cubic Al₁₂InMg₁₆ (I4̄3m) by PBEsol → electrical resistivity of a square nanowire 8 nm wide at room temperature 43.2 μΩ-cm
orthorhombic C₂GaTi₄ (Cmcm) by PBEsol → electrical resistivity of a square nanowire 8 nm wide at room temperature 26.8 μΩ-cm
cubic C₄HfTa₃ (Pm3̄m) by PBEsol → electrical resistivity of a square nanowire 8 nm wide at room temperature 21.0 μΩ-cm
Li5MgIn2 (R-3m) by PBEsol → electrical resistivity of a square nanowire 8 nm wide at room temperature 23.0 μΩ-cm
Mg2Ga (P-62c) by PBEsol → electrical resistivity of a square nanowire 8 nm wide at room temperature 44.2 μΩ-cm
trigonal C₃Nb₂Ti (P3̄m1) by PBEsol → electrical resistivity of a square nanowire 8 nm wide at room temperature 29.6 μΩ-cm
WC-type NNb by PBEsol → electrical resistivity of a square nanowire 8 nm wide at room temperature 78.1 μΩ-cm
Ba2CaGe2N2 (P21/m) by PBEsol → electrical resistivity of a square nanowire 8 nm wide at room temperature 25.5 μΩ-cm